amorphous HfO2 with 6.7 OH per nm², N atom (in C8H24N4Ta; bonded to 2 C and Ta, and to Hf of the surface) of the adsorbed product of the step O-H* + Ta(NMe2)5 → O-Ta(NMe2)4* + HNMe2, coverage 0.84 per nm²
functional: HSE06 ΔSCF on r²SCAN+rVV10 geometries
remark: its lab check passed, but had no case like this; one small patch, and a learned potential made the glass; the product may have lower forms
binding energy E_b of the nitrogen 1s level with respect to the vacuum level of the surface without adsorbates (calibrated to one measured line): 402.98 eV

NH2/NH-terminated β-Si3N4(0001) with 6.0 NH2 nm⁻² and 6.0 NH nm⁻², surface N atom (bonded to 2 H and 2 Si; donating 2 H bonds to N; 1.4 Å below the adsorbate-free surface's top heavy atom) beside the adsorbed product of the step N-H* + TaCl5 → N-TaCl4* + HCl, coverage 0.67 per nm²
functional: PBEsol ΔSCF on r²SCAN+rVV10 geometries
remark: its lab check passed, but had no case like this; the product may have lower forms
binding energy E_b of the nitrogen 1s level with respect to the vacuum level of the surface without adsorbates (calibrated to one measured line): 402.94 eV
ΔBE(N 1s) vs. the substrate peak: 2.39 eV